Calculated properties

Hf$_3$Ge$_2$ (space group P4/mbm) by PBEsol -> a 7.101 Å, unit cell dimension c 3.650 Å, volumetric mass density 12.28 g/cm³, average nearest-neighbour interatomic distance 2.687 Å, shortest interatomic distance d$_{min}$ 2.620 Å; vs expt.: a = 7.06, c = 3.72 Å (U3Si2 type)